Computed values

germanium vacancy (V_Ge) in the vicinity of the Ge(001)-Al2O3 interface, in Ge, 7.6 Å from interface 1 (upper Ge(001) face in contact with Al2O3), site coordinated by 4 Ge / r2SCAN meta-GGA (remark: one site in one model; one charge is only metastable; a nearby site is lower; a lower state of another sort isn't counted; not converged with the cell's size; the same calculation in HSE06 missed its lab check) / Et − Ev (-2/-3), Ge: 0.46 eV
H_i in the interfacial region of GeO2 on Ge(111), 1.2 Å from interface 1 in a-GeO2, bonded to 1 O for q = +1 and to 1 O for q = -1 / r2SCAN meta-GGA (remark: one site in one model; a metastable level in HSE06; the H stays a proton, with its electrons on the stack's own atoms; the same calculation in HSE06 missed its lab check) / Et − Ev (0/-1), Ge: 0.21 eV